Calculated properties

Crystal & System & Method & Remark & ⁷¹Ga quadrupolar coupling constant C_Q [MHz] \\
\hline
InGaZnO$_4$ in the amorphous phase & Ga atom (bonded to 6 O; 3.82 Å from the defect) at interstitial H (charge -1; as a hydroxyl; nearest metals Ga at 2.3 Å, Ga at 2.4 Å, Ga at 2.7 Å, Zn at 2.7 Å and Zn at 2.7 Å) & LAK on r²SCAN geometries & such values missed their lab check; a learned potential made the glass; the structure isn't a minimum in HSE06; it may ionize in a larger cell; metals trap two of the electrons, and in HSE06 such forms are almost never as stable as charge +1; includes a lasting rearrangement of the glass & -15.9 \\